formula, theory, valence offset (film less substrate) [eV], conduction offset (film less substrate) [eV]
MgB₉N (0001)/MgO₂H₂ (0001) stack, r²SCAN+rVV10 with HSE06 band edges, 2.97, -1.22